DFT results

r2SCAN+rVV10 predicts that a short-circuited Ru(0001)/Hf$_{0.5}$Zr$_{0.5}$O$_{2}$(111)/Ru(0001) capacitor with a polar Pca2_1 film (6 cation planes thick, ordered alloy, hcp Ru strained to fit the film, abrupt single-domain model, polarization counted from cubic fluorite, polarized from bottom to top, with one O vacancy just under cation plane 3 from the bottom (by its place in the cubic fluorite), on a site that is fourfold in the bulk, one per 45 Å², neutral cell, planes counted from the interface that the polarization points away from) (remark: not checked against measurements) has a polar cation–anion off-centring along the film normal in cation layer 1 of 0.15 angstrom, a polar cation–anion off-centring along the film normal in cation layer 2 of 0.17 angstrom, a polar cation–anion off-centring along the film normal in cation layer 3 of 0.19 angstrom, a polar cation–anion off-centring along the film normal in cation layer 4 of 0.19 angstrom, a polar cation–anion off-centring along the film normal in cation layer 5 of 0.19 angstrom and a polar cation–anion off-centring along the film normal in cation layer 6 of 0.24 angstrom.